DFT results

## wurtzite-structure AlN containing 16.7 at.% magnesium and 8.33 at.% tantalum relative to total cations, single-domain, fully relaxed Al36Mg8Ta4N48 supercell, one special quasi-random structure
HSE06 results
remark: not checked against measurements
stress-form piezoelectric constant (e33): 1.81 C/m²
stress-form piezoelectric constant (e31): -0.56 C/m²
stress-form piezoelectric constant (e15): -0.27 C/m²
piezoelectric modulus e31,f of a laterally clamped film: -1.28 C/m²

## magnesium-doped HfO2 in the polar Pca2_1 phase, Mg on 3.12% of cation sites with compensating V_O on 1.56% of O sites, (111) film, 0% biaxial strain, Hf31MgO63 SQS cell, single domain, axis 1 = long axis, axis 3 ∥ P (fluorite reference)
LDA results
remark: not checked against measurements
stress-form piezoelectric constant (e33): -1.34 C/m²
stress-form piezoelectric constant (e31): -1.15 C/m²
stress-form piezoelectric constant (e32): -1.31 C/m²
stress-form piezoelectric constant (e15): -0.16 C/m²
stress-form piezoelectric constant (e24): 0.68 C/m²